First-principles data

Within r²SCAN, an In atom (bonded to 5 O; 2.09 Å from the defect) at an O vacancy holding one H (charge +1; as H on metal; the missing O was bonded to 1 In and 3 Zn; nearest metals Zn at 1.7 Å, In at 2.1 Å, Zn at 2.2 Å, Zn at 2.5 Å and Zn at 3.1 Å) in amorphous oxide of In and Zn in the atomic ratio 1:3 (remark: not checked against measurements; a learned potential made the glass; without the cell's charged background, about 0.2 eV higher per unit of positive charge; with the core hole its sign may differ) is found to have an initial-state In 1s core-level binding energy shift relative to the In average in the defect-free film of 0.38 eV and an In 1s binding energy shift in the initial-state approximation, relative to the same atom without the defect of 0.28 eV.
The reaction Et2S → C4H9S* + H* (by C-H scission; Et2S = diethyl sulfide) on pristine Mo(110) (1.12 nm² of surface per supercell) was studied in r2SCAN+rVV10, where its Bader charge on the reacting Mo atom in the transition state equals 0.22 e, its Bader charge on the reacting C atom in the transition state equals -0.26 e and its Bader charge on the reacting H atom in the transition state equals -0.12 e.
one adsorbed Ir atom at a B-type step (triangular microfacet) of Ir(111) with an alternating Ir–Ge step edge was studied in r2SCAN+rVV10 (remark: the adatom is metastable, as it's lower once it enters or rearranges the surface; the added element's arrangement is assumed), where its minimum Ge distance at the step's foot equals 2.36 Å, its Bader charge at the step's foot equals -0.23 e and its magnitude of the Hirshfeld spin moment at the step's foot equals 0.03 Bohr magnetons.
a single nickel atom substituted into the ruthenium lattice 4.6 Å beneath the (10-10) face was studied in BEEF-vdW on rescaled rev-vdW-DF2 geometries (remark: the same calculation in rev-vdW-DF2 missed its lab check on pure metals), where its formation energy of substitutional Ni with respect to elemental solid Ru and ferromagnetic bulk Ni equals 0.31 eV.
gaseous CF2Cl⁺ (singlet, cation of: chlorodifluoromethyl radical) was studied in ωB97X-D3(BJ), where its zero-point vibrational energy (ZPVE) equals 0.342 eV.
Within scalar-relativistic r2SCAN, an isolated pair of neutral Al and V atoms (lowest electronic state found, positive if the V end is positive) is found to have an electric dipole moment μ(r = 1.6 Å) of 3.56 D, an electric dipole moment μ(r = 1.8 Å) of 1.15 D, an electric dipole moment μ(r = 2 Å) of 1.58 D and an electric dipole moment μ(r = 2.2 Å) of 1.86 D.
Copper replacing titanium (Cu_Ti) in tetragonal perovskite PbTiO3 (Δμ_i = 0 for all elements, relative to the elemental phases) was studied in r2SCAN with HSE06 band edges (remark: not checked against measurements), where its E_form (E_F at midgap) equals 7.80 eV and its most stable charge state with the Fermi level at midgap equals -2 e.
Within LAK on r2SCAN geometries, an O atom (bonded to 1 In and 3 Zn at 1.96 to 2.17 Å) in amorphous-phase InGaZnO4 (undefected host, quenched structure no. 6) (remark: such values missed their lab check; a learned potential made the glass) is found to have a ¹⁷O C_Q of -1.17 MHz.
a freestanding HfO2 membrane with (011) faces and 8 cation layers, derived from the monoclinic P21/c polymorph (biaxial strain ε = -1.5%, bare surfaces) was studied in HSE06 on r2SCAN+rVV10 geometries (remark: not checked against measurements), where its surface formation energy (mean of both faces, relative to the equally strained crystal) equals 1.6 J/m², its E_rel (ref. bulk m-phase, P21/c, at zero strain) equals 487.8 meV per cation, its E_bulk(parent crystal, same strain) − E_bulk(monoclinic P21/c, unstrained) equals 24.1 meV per cation and its magnitude of the vacuum potential step across the slab equals 0.00 eV.
Interstitial oxygen adjacent to a substitutional aluminum impurity (O_i–Al_Si) in Si (charge +1, C2v symmetry, local vibrational mode: the 2nd highest of 3, an asymmetric Si-Al-Si stretch) was studied in PBEsol at r2SCAN's lattice, where its harmonic wavenumber for a supercell of 64 lattice sites with single-k-point sampling equals 528 cm-1.
electron-impact ion-pair formation from gas-phase BBr2I giving BBrI⁺ and Br⁻ was studied in ωB97M-V//ωB97X-D3(BJ) (remark: not checked against measurements), where its thermochemical threshold at 0 K equals 7.84 eV.
The etch step (*O)2TiF2 + HCl(g) → (*O)TiClF2 + *OH (HCl breaking the Ti-O back bond; once the site has reacted with 1 HF; Ti in place of the reacting Si atom; the site also has a dative bond to *OH) on α-cristobalite SiO2(101) surface with 4.9 single silanols/nm² (simulation box with 1.63 nm² in-plane area) was studied in HSE06-D3(BJ)//r2SCAN+rVV10 with a ωB97M-V cluster correction (remark: r2SCAN+rVV10 missed its lab check on barriers), where its energy barrier from the adsorbed reactants to the transition state equals 0.57 eV, its barrier height relative to the separated reactants equals 0.27 eV and its reverse activation barrier measured from an intermediate state equals 0.42 eV.